Computed values

| formula | space group | case | method | magnetic moment [μB/atom] |
|---|---|---|---|---|
| MnS₂ | R-3m, no. 166 | (0001)-plane biaxial strain: +3.6%, cell clamped out of plane | HSE06 | 1.00 |